First-principles data

Compound & Theory & Remark & Result \\
\hline
Cu(100) on top of ZrTe5(010) & r2SCAN+rVV10 & - & separation work 0.940 J m-2; minimum distance across the interface d_min 2.41 Å; work function of Cu minus that of ZrTe5 0.108 eV \\
NiPS3(001) on top of TbPO4(110) & r2SCAN+rVV10 & - & separation work 0.344 J m-2; minimum distance across the interface d_min 2.94 Å; dipole potential step across the interface -0.152 eV \\
MnPt(001) on top of CsCl(100) & r2SCAN+rVV10 & - & minimum distance across the interface d_min 2.62 Å \\
Nb2AlC(0001) on top of In4Sn3O12(001) & r2SCAN+rVV10 & this method failed a lab check: work of separation & separation work 3.84 J m-2 \\